Simulation summary

DFT-LDA gives a neutral silicon-on-nickel antisite defect (Si_{Ni}) in Mg2Ni3Si Laves phase (supercell size: 24 atoms) a mean density of states in a window of roughly ±0.4 eV centred on E_F of 0.438 states/eV per atom.
HSE06 hybrid DFT gives a neutral magnesium monovacancy (V_{Mg}) in Ba3Mg2Al7 [C2/m, no. 12] (supercell size: 36 atoms) a mean density of states in a window of roughly ±0.4 eV centred on E_F of 0.396 states/eV per atom.
r2SCAN meta-GGA gives a neutral yttrium-on-platinum antisite defect (Y_{Pt}) in YPtAuIn [F-43m, no. 216] (supercell size: 32 atoms) a mean density of states in a window of roughly ±0.4 eV centred on E_F of 0.460 states/eV per atom.
optB86b-vdW gives a germanium-for-nickel substitution (Ge_{Ni}) in L12 Ni3Fe (substitution level 1/24) a mean density of states in a window of roughly ±0.4 eV centred on E_F of 1.004 states/eV per atom, a degree of spin polarisation around E_F of -63.47 % and a max. atomic spin moment m_s of 2.872 μ_B.
r2SCAN+SOC predicts that La6As2SbBi3 [P-1] has a mean density of states in a window of roughly ±0.4 eV centred on E_F of 0.182 states/eV per atom.
DFT (PBEsol) predicts that In substituting for Y in YB4 [P4/mbm] (1 in 8) has a mean density of states in a window of roughly ±0.4 eV centred on E_F of 0.137 states/eV per atom.
HSE06 hybrid DFT gives a neutral gold monovacancy (V_{Au}) (11-fold site) in Au7Ag2In2 [C2/m, no. 12] (supercell size: 33 atoms) a mean density of states in a window of roughly ±0.4 eV centred on E_F of 0.265 states/eV per atom.
HSE06 hybrid DFT predicts that a cesium-for-barium substitution (Cs_{Ba}) (site 1 of 2) in Ba3InSb2O9 [P-3m1, no. 164] (16.7% Cs substitution) has a mean density of states in a window of roughly ±0.4 eV centred on E_F of 0.032 states/eV per atom.
HSE06 hybrid DFT gives a neutral antimony monovacancy (V_{Sb}) in CaScSb [P4/nmm, no. 129] (supercell size: 24 atoms) a mean density of states in a window of roughly ±0.4 eV centred on E_F of 0.527 states/eV per atom.
r2SCAN meta-GGA predicts that a palladium-for-magnesium substitution (Pd_{Mg}) in spinel Mg2VO4 (substitution level 1/16) (remark: doubtful: the run may have ended in a false, metastable or unconverged electronic or spin state) has a mean density of states in a window of roughly ±0.4 eV centred on E_F of 0.241 states/eV per atom.
HSE06+D3(BJ) predicts that a germanium-for-selenium substitution (Ge_{Se}) in 2H-NbSe2 [P63/mmc, no. 194] (substitution level 1/16) (remark: doubtful: the cells may differ in a second way, such as a distortion that only some of them made, so their differences needn't come from the stated change) has a mean density of states in a window of roughly ±0.4 eV centred on E_F of 0.398 states/eV per atom.
r2SCAN meta-GGA predicts that a zinc-for-silicon substitution (Zn_{Si}) in FeSi-type TcSi (substitution level 1/16) has a mean density of states in a window of roughly ±0.4 eV centred on E_F of 0.665 states/eV per atom.
HISS gives a neutral tungsten monovacancy (V_{W}) (next to 8 W) in NbW5Mo2 [I4/mmm, no. 139] (supercell size: 32 atoms) a mean density of states in a window of roughly ±0.4 eV centred on E_F of 0.384 states/eV per atom.
HSE06 hybrid DFT predicts that Hf8B5C3 [I4/mmm] has a mean density of states in a window of roughly ±0.4 eV centred on E_F of 0.332 states/eV per atom.
HISS gives a neutral nickel-on-copper antisite defect (Ni_{Cu}) in Ru2NiCuAl2 [P4mm, no. 99] (supercell size: 24 atoms) a mean density of states in a window of roughly ±0.4 eV centred on E_F of 0.424 states/eV per atom.
DFT (PBEsol) gives a neutral aluminum monovacancy (V_{Al}) in Cu5AlP [P4/mmm, no. 123] (supercell size: 28 atoms) a mean density of states in a window of roughly ±0.4 eV centred on E_F of 0.318 states/eV per atom.